Calculated properties

crystal	space group	method	electronic DOS g(EF) [per eV per atom]
Rb2CoCl6	Fm-3m	r²SCAN+U	0.696
Y4Ni4Si7	Cmcm, #63	r2SCAN meta-GGA	0.408
Y4Rh4Si7	Cmcm, #63	r2SCAN meta-GGA	0.503
V2F5	C2	r²SCAN+U	0.223